Simulation summary

transition-state theory on HSE06-D3(BJ)//r²SCAN+rVV10 gives tetrakis(ethylmethylamido)hafnium adsorbed on a full inhibitor layer of ethanol (bound by EtOH + OH* → C2H5O* + H2O; 5.9 per nm²), less one molecule per cell, on amorphous HfO2 with 6.7 OH per 100 Å² of surface (cell footprint 1.19 nm²) (remark: not checked against measurements; crowded by its periodic images; one patch of a glass that a learned potential made; with estimated vibrations) a Arrhenius activation energy of molecular desorption (250 °C) of 0.96 eV, a log10 of the rate constant of molecular desorption in s⁻¹ (150 °C) of 9.0, a log10 of the rate constant of molecular desorption in s⁻¹ (250 °C) of 11.2 and a log10 of the rate constant of molecular desorption in s⁻¹ (350 °C) of 12.6.